Simulation summary

Al₂O₃–Y₂O₃–SiO₂ glass (59.5 mol% Al₂O₃, 20.7 mol% Y₂O₃, 19.8 mol% SiO₂)
functional: DFT-r2SCAN
remark: a learned potential made the glass
formation energy E_f: -3.269 eV per atom

Sb₂₄Te₁₉Se₅₇ glass (at.%)
functional: r2SCAN+D3
remark: a learned potential made the glass
formation energy E_f: -0.0620 eV per atom

Al₂O₃–SiO₂–Sc₂O₃ glass (38.3 mol% Al₂O₃, 58.2 mol% SiO₂, 3.5 mol% Sc₂O₃)
functional: DFT-r2SCAN
remark: a learned potential made the glass
formation energy E_f: -3.034 eV per atom

Al₂O₃–MgO–SiO₂ glass (49.3 mol% Al₂O₃, 34.3 mol% MgO, 16.4 mol% SiO₂)
functional: DFT-r2SCAN
remark: a learned potential made the glass
formation energy E_f: -3.059 eV per atom